Formula  System  Method  Remark  ΔG° at 25 °C [kJ/mol]
the aqueous conversion of [MoO3F(OH)(H2O)]²⁻ (octahedral, singlet) to [MoO3F(OH)]²⁻ (trigonal bipyramidal, singlet)  balanced by liquid water  ωB97M-V/SMD//B3LYP-D4 with 12 explicit outer waters and a learned potential's vibrations  not checked against measurements; unsure by about 10 kJ/mol  7.0